Calculated properties

Q: What does PET-MAD-S 1.6+D3(BJ) (machine-learned potential) give for ordered Zn0.25Hg0.75Se in P-43m?
A: The E_mix (ref. ZnSe and HgSe, both F-43m) is 9.984 meV atom⁻¹.